Calculated properties

| formula | symmetry | method | result | measured |
|---|---|---|---|---|
| ZnCaTeSe | R3m | r2SCAN+rVV10 | density ρ 4.08 g/cm^3; ΔE vs. competing phases 234 meV/atom; E_coh 3.48 eV/atom | - |
| HgPm₄Se₃ | I4/mmm | DFT-PBEsol | density ρ 8.12 g/cm^3; ΔE vs. competing phases 5 meV/atom; D(EF) 0.35 per eV per atom | - |
| Hf2Mn3Ir | R-3m | DFT-r2SCAN | density ρ 12.43 g/cm^3; ΔE vs. competing phases -39 meV/atom; E_coh 5.43 eV/atom; D(EF) 0.72 per eV per atom | - |
| ordered Hg₀.₂₅Zn₀.₇₅S | P4̄3m | r2SCAN+rVV10 | density ρ 5.25 g/cm^3; ΔE vs. competing phases 27 meV/atom; E_coh 3.03 eV/atom | - |
| Zr3Bi | I-4 | DFT-r2SCAN | density ρ 8.30 g/cm^3; ΔE vs. competing phases -12 meV/atom; E_coh 5.16 eV/atom; D(EF) 0.59 per eV per atom | - |
| VWO4 | Pbcn | r2SCAN+U | density ρ 7.79 g/cm^3; ΔE vs. competing phases 51 meV/atom; D(EF) 0.06 per eV per atom | - |
| Al2TeS5 | P1 | r2SCAN+rVV10 | density ρ 2.79 g/cm^3; ΔE vs. competing phases 84 meV/atom; E_coh 3.88 eV/atom | - |
| Zn₈Cu₄Y | I4/mmm | DFT-r2SCAN | density ρ 7.78 g/cm^3; ΔE vs. competing phases 14 meV/atom; E_coh 2.65 eV/atom; D(EF) 0.41 per eV per atom | - |
| C-type yttria | - | DFT-r2SCAN | density ρ 5.02 g/cm^3; E_coh 7.22 eV/atom | density = 5.03 g/cm³ (cubic, theoretical density), cohesive energy = 6.92 eV per atom |
| Er₆CsCI₁₂ | R3̄ | DFT-r2SCAN | density ρ 6.00 g/cm^3; ΔE vs. competing phases 6 meV/atom | - |
| pyrochlore yttrium dititanate | - | r2SCAN+U | density ρ 4.97 g/cm^3 | density = 5.03 g/cm³ (pyrochlore, directly measured density) |
| BiLuO₄ | P2/c | DFT-r2SCAN | density ρ 9.82 g/cm^3; ΔE vs. competing phases -19 meV/atom; E_coh 5.18 eV/atom | - |
| Re₃Se₄Br | P2₁/c | r2SCAN+rVV10 | density ρ 7.97 g/cm^3; ΔE vs. competing phases -33 meV/atom; E_coh 5.04 eV/atom | - |
| SnAuYb | P6̄m2 | r2SCAN+rVV10 | density ρ 11.85 g/cm^3; ΔE vs. competing phases -73 meV/atom; E_coh 4.01 eV/atom; D(EF) 0.63 per eV per atom | - |
| Bi₂PtHf₆ | P6̄2m | DFT-r2SCAN | density ρ 14.15 g/cm^3; ΔE vs. competing phases -22 meV/atom; E_coh 5.83 eV/atom; D(EF) 0.50 per eV per atom | - |
| IrY₁₅Si₁₆ | Cmm2 | DFT-r2SCAN | density ρ 4.82 g/cm^3; ΔE vs. competing phases 109 meV/atom; E_coh 5.31 eV/atom; D(EF) 0.57 per eV per atom | - |
| ordered W₀.₅Mo₀.₅ | Cmmm | DFT-r2SCAN | density ρ 14.72 g/cm^3; ΔE vs. competing phases 7 meV/atom; E_coh 6.80 eV/atom; D(EF) 0.46 per eV per atom | - |
| elpasolite CLLC | - | r2SCAN+rVV10 | density ρ 3.47 g/cm^3; ΔE vs. competing phases 14 meV/atom; E_coh 4.06 eV/atom | Cs2LiLaCl6 (elpasolite, Fm-3m): density = 3.3 g/cm³ (single crystal, Ce-doped) |
| Pd₃NbTa₂ | Pmma | DFT-r2SCAN | density ρ 13.33 g/cm^3; ΔE vs. competing phases 81 meV/atom; E_coh 6.06 eV/atom; D(EF) 0.63 per eV per atom | - |
| wurtz-kesterite ZnAg₂SiS₄ | - | r2SCAN+rVV10 | density ρ 4.42 g/cm^3; ΔE vs. competing phases -12 meV/atom; E_coh 3.73 eV/atom | density = 4.366 g/cm³ (monoclinic, calculated from X-ray cell) |
| Sc₂Sr₃O₆ | I4/mmm | DFT-r2SCAN | density ρ 4.51 g/cm^3; ΔE vs. competing phases 35 meV/atom; E_coh 6.14 eV/atom | - |
| CrGa₇Ag₈O₁₆ | R3̄m | DFT-HSE06 | density ρ 7.15 g/cm^3; ΔE vs. competing phases 1 meV/atom | - |
| GaBaN | C2/m | r2SCAN+rVV10 | density ρ 5.29 g/cm^3; ΔE vs. competing phases 68 meV/atom; E_coh 4.02 eV/atom; D(EF) 0.25 per eV per atom | - |
| Zn₇Ag₂ | Cmcm | DFT-r2SCAN | density ρ 8.45 g/cm^3; ΔE vs. competing phases -2 meV/atom; E_coh 1.82 eV/atom; D(EF) 0.19 per eV per atom | - |